Computed values

| Compound | Symmetry | Case | Functional | Remark | Result |
|---|---|---|---|---|---|
| tetragonal NbRu₃Al₂ | P4/mmm | Ga-on-Al substitution, site fraction 1/8 | hybrid DFT (HSE06) | - | substitutional energy 0.72 eV |
| (010) orthorhombic Ag₃AuS₂ surface | Ibam | 6.3 Å slab | HSE12+SOC | - | electron affinity 2.70 eV |
| cubic Ni₃CuO | Pm-3m | Cd-on-Cu substitution, site fraction 1/8 | WC | - | mean density of states in a window of roughly ±0.4 eV centred on E_F 1.100 states/eV per atom |
| Au8Cu6InGa | Cmmm | - | WC | doubtful: it includes the strain energy of another functional's geometry | ΔE_mix vs. I4/mmm Au₄Cu₃In and I4/mmm Au₄Cu₃Ga 4.082 meV/atom |